First-principles data

DFT-r2SCAN gives AlBiSr$_3$O$_6$ (No. 14) a 1D u$_{rms}$(Sr) at 298 K of 0.077 Å, a 1D u$_{rms}$(Bi) at 298 K of 0.081 Å, a 1D u$_{rms}$(Al) at 298 K of 0.065 Å and a 1D u$_{rms}$(O) at 298 K of 0.089 Å.
DFT-r2SCAN predicts that CuBa$_2$F$_6$ (No. 64) has a 1D u$_{rms}$(Ba) at 298 K of 0.100 Å, a 1D u$_{rms}$(Cu) at 298 K of 0.094 Å and a 1D u$_{rms}$(F) at 298 K of 0.133 Å.
DFT-r2SCAN predicts that zinc-blende GaAs has a 1D u$_{rms}$(Ga) at 298 K of 0.092 Å and a 1D u$_{rms}$(As) at 298 K of 0.084 Å.
r²SCAN+U gives mullite-type Mn$_2$NdO$_5$ a 1D u$_{rms}$(Nd) at 298 K of 0.060 Å, a 1D u$_{rms}$(Mn) at 298 K of 0.058 Å and a 1D u$_{rms}$(O) at 298 K of 0.072 Å.